With LDA on r2SCAN+rVV10 geometries, we obtain for a free-standing (101) film of 8 cation layers cut from polar orthorhombic (Pca21) Hf0.5Zr0.5O2 (polar axis c, Hf and Zr in alternate planes, with 5 H2O taken up on each face per 37 Å² cell) (remark: not checked against measurements; includes the effect of the field from its faces' net charge) a surface excess energy per unit area relative to the parent crystal and gaseous H2O at 0 K, averaged over both sides of -1.319 J/m² and a ΔE vs. bulk m-phase (P21/c) and free H2O at 0 K of -335.6 meV per cation. With r2SCAN on r2SCAN+rVV10 geometries, we obtain for a free-standing HfO2 slab (parent phase: polar orthorhombic Pca21, orientation: (011), cation layers: 8) (polarization along c, HCl adsorbed on both sides, 3 per side per 37 Å² surface cell) (remark: not checked against measurements; includes the effect of the field from its faces' net charge; it may have no barrier to the lower form; only metastable) a surface excess energy per unit area relative to the parent crystal and gaseous HCl at 0 K, averaged over both sides of 0.074 J/m² and a ΔE vs. bulk m-phase (P21/c) and free HCl at 0 K of 83.3 meV per cation. Calculations on a t-ZrO2 (001) slab in vacuum (P42/nmc, 4 cation layers) (both surfaces with 2 × (2 F in place of one O) per 26 Å² cell each, indexed to a 3.6 Å × 3.6 Å × 5.2 Å cell) with LDA on r2SCAN+rVV10 geometries (remark: not checked against measurements; the film left that phase as it relaxed, and what it became depends on the search) yield a surface excess energy per unit area, averaged over the top and bottom surfaces and referenced to the crystal and free HF and H2O at 0 K of -1.429 J/m², an excess energy over the bulk monoclinic (P21/c) polymorph and free HF and H2O molecules at 0 K of -521.4 meV per cation, an energy of the exchange reaction between the bare film and HF, evolving H2O, per O replaced by 2 F (negative if exothermic) of -2.479 eV and an absolute vacuum-level difference between the two surfaces of 0.00 eV.